Simulation summary

## a shorted capacitor of polar (Pca21) HfO2 (001) between N-ended HfN(111) electrodes, 8 cation planes thick, rock-salt HfN strained to fit the film, abrupt single-domain model, polarization counted from cubic fluorite
LDA on r²SCAN+rVV10 geometries results
remark: not checked against measurements; the electrode is strained by up to 5.8%; an electrode reconstructed
electric field in the film perpendicular to the interfaces (positive in the polarisation direction): 1.7 MV/cm

## pristine copper (111) substrate, Sn atom (bonded to 4 N, and to 2 Cu of the surface) of intact adsorbed Sn(NMe2)4, surface coverage 0.67 nm⁻²
PBEsol ΔSCF on r²SCAN+rVV10 geometries results
remark: its lab check passed, but had no case like this; partly dissociated, with a bond stretched by over 18%; its calibration, in a metal, may not carry over; at best metastable, as a reacted form is lower
BE(Sn 3d5/2) relative to the Fermi edge with single-line experimental calibration: 484.99 eV